{"formula": "low-density a-InGaZnO4 (ρ = 5.24 g/cm³)", "case": "H atom (neighbours Ga at 1.67 Å (which has 3 O), Zn at 1.89 Å (3 O); nearest O at 2.70 and 2.76 Å) at an O vacancy holding one H (charge +1; as H on metal; the missing O was bonded to 1 In, 2 Ga and 1 Zn; nearest metals Ga at 2.0 Å, Ga at 2.0 Å, Zn at 2.1 Å, In at 2.4 Å and Zn at 3.7 Å)", "xc": "LAK on r²SCAN geometries", "remark": "such values missed their lab check, which had only other elements; a learned potential made the glass; the structure isn't a minimum in HSE06", "²H quadrupole coupling constant C_Q [MHz]": 0.064, "quadrupolar asymmetry": 0.11}